DFT results

Q: What does r2SCAN on r2SCAN+rVV10 geometries give for a freestanding (-101)-oriented monoclinic Hf0.5Zr0.5O2 (P21/c) thin film with a thickness of 8 cation layers (cations ordered in alternating Hf and Zr planes, 4 H2O per surface, in-plane cell area 35 Å²) (remark: the same calculation in r2SCAN+rVV10 missed its lab check)?
A: The surface formation energy (mean of both faces, relative to the crystal and free H2O at 0 K) is -0.62 J/m^2 and the mean H2O uptake energy per molecule, relative to the adsorbate-free film (negative if downhill) is -1.174 eV.

Task: estimate the r2SCAN on r2SCAN+rVV10 geometries result for a substrate-free HfO2 film 6 cation layers thick, cut parallel to the (101) plane of the tetragonal P42/nmc crystal (hkl in the 3.6 × 3.6 × 5.2 Å cell setting, 1×2 surface supercell, pristine surfaces) (remark: not checked against measurements; it may have no barrier to the lower form; only metastable).
Answer: surface formation energy (mean of both faces) 1.30 J/m^2, energy with respect to the bulk monoclinic (P21/c) phase 449.1 meV per cation and magnitude of the vacuum-level step across the film 0.00 eV

Task: estimate the r2SCAN on r2SCAN+rVV10 geometries result for a nonpolar o-phase (Pbcn) ZrO2 (100) film with 6 layers of metal ions and vacuum on both sides (indices based on a 5.0 × 5.6 × 5.2 Å unit cell, +3% in-plane biaxial strain, no adsorbates) (remark: not checked against measurements; the Pbcn crystal isn't quite a minimum).
Answer: surface formation energy (mean of both faces, relative to the equally strained crystal) 1.78 J/m^2, ΔE vs. unstrained bulk m-phase (P21/c) 703.3 meV per cation and magnitude of the vacuum-level step across the film 0.00 eV